Simulation summary

Task: estimate the PBE0-D3(BJ)//ωB97X-D3(BJ) result for the gas-phase dissociative ionization e⁻ + RhCp(PMe3) → Rh(PMe3)⁺ + Cp + 2 e⁻ (remark: not checked against measurements; a ground state's spin is unsure).
Answer: thermochemical threshold energy at 0 K 8.95 eV

Task: estimate the PBE0-D3(BJ)//ωB97X-D3(BJ) result for OH⁻ formation from gaseous GeH2(OH)2 by electron-induced ion-pair dissociation, leaving GeH2(OH)⁺ (remark: not checked against measurements).
Answer: thermochemical threshold energy at 0 K 10.27 eV

Task: estimate the PBE0-D3(BJ)//ωB97X-D3(BJ) result for the gas-phase dissociative ionization e⁻ + AsH(iPr) → As(iPr)⁺ + H + 2 e⁻ (remark: not checked against measurements).
Answer: thermochemical threshold energy at 0 K 10.69 eV

Q: What does B2GP-PLYP-D3(BJ)//ωB97X-D3(BJ) give for dissociative electron attachment to gas-phase Si(SiH3)F2 yielding Si(SiH3)F⁻ + F (remark: not checked against measurements)?
A: The thermochemical threshold energy at 0 K is 4.18 eV.

Task: estimate the PBE0-D3(BJ)//ωB97X-D3(BJ) result for the gas-phase DEA reaction AsH(CF3) + e⁻ → As(CF3) + H⁻ (remark: not checked against measurements).
Answer: thermochemical threshold energy at 0 K 2.29 eV

Q: What does r2SCAN-D4//ωB97X-D3(BJ) give for the gas-phase DEA reaction CF2ICF2I + e⁻ → CF2ICFI + F⁻ (parent molecule: tetrafluoro-1,2-diiodoethane) (remark: not checked against measurements)?
A: The thermochemical threshold energy at 0 K is 1.36 eV.

Q: What does ωB97M-V//ωB97X-D3(BJ) give for the gas-phase dissociative electron attachment e⁻ + TaCl5(NMe3) → TaCl4(NMe3) + Cl⁻ (remark: not checked against measurements)?
A: The thermochemical threshold energy at 0 K is -0.22 eV.

Q: What does CCSD(T)//ωB97X-D3(BJ) give for dissociative ionization of gas-phase CFCl2I by electron impact to give CCl2I⁺ + F + 2e⁻?
A: The thermochemical threshold energy at 0 K is 12.21 eV.